Simulation summary

We ran PBEsol on SiGe2N4 in I-42d and found that its volume is 10.7 Å³ per atom.

We ran LDA on Zr2SnGeSi2N8 in Pm and found that its electron effective mass m* is 0.68 m0.

When a sheet of InGaSe2 in P63mc (2 layers) is calculated with rSCAN (remark: doubtful), the ionization potential is 5.70 eV.

We ran PBE on a V_{Y}^0 center in rhombohedral YGdSb2 in #166 (28 atoms per supercell) and found that its average outward movement of the atoms coordinating the defect site is -0.014 Å and its maximum host-atom displacement Δr_max is 0.035 Å.

We ran LDA on an ultrathin sheet of CdI2-type FeBr2 in #164 (2-layer) and found that its magnetic moment is 1.33 μB per atom.

When the (010) surface of monoclinic ordered Ga0.5Al0.5As in #8 (10.1 Å thick film) is calculated with PBE, the conduction band minimum below the vacuum level is 4.24 eV.

We ran PBEsol on a H_{i}^0 center in orthorhombic MgRbHBr2 in #47 (30 atoms per supercell) and found that its calculated maximum bandgap in the neighbourhood of the Fermi energy is 3.277 eV and its calculated highest occupied to lowest unoccupied eigenvalue gap is 0.000 eV.

We ran PET-MAD-S 1.6 (machine-learned potential) on monoclinic Mo2ZrHfC4 in #12 (remark: without LO-TO splitting) and found that its ω_max(Γ) is 669 cm^-1.

When a V_{P}^0 center in InP (P-rich limit, 32-atom supercell) is calculated with PBE+D3(BJ) (remark: doubtful: it includes the strain energy of another functional's geometry), the defect formation energy is 2.52 eV.

We ran PBEsol on Sc2AlInN4 in Pmm2 and found that its ΔHf is -1.23 eV atom⁻¹.

We ran PBE on the (100) surface of orthorhombic SnLa2S5 in #55 (7.9 Å thick film) and found that its γ_surf is 0.31 J/m2.

We ran PBE on the (110) surface of zinc-blende BP (19.2 Å thick film) and found that its conduction band minimum below the vacuum level is 5.12 eV.

When a Si_{Pd}^0 center (site 2 of 3) in monoclinic Pd5PtSi3 in #8 (27 atoms per supercell) is calculated with PBEsol, the electronic DOS in a window of about ±0.4 eV centered on the Fermi energy is 0.240 states/eV per atom.

We ran WC on monoclinic Mg2GeSiN4 in #7 (remark: doubtful: it includes the strain energy of another functional's geometry) and found that its ΔHf is -1.00 eV atom⁻¹.

We ran EAM (force field) on the (11-20) surface of trigonal AgW2 in #164 (9.3 Å thick film) and found that its γ_surf is 1.71 J/m2.

We ran PBE on the (11-20) surface of In2PSb in R-3m (8.0 Å film) and found that its workfunction is 4.13 eV.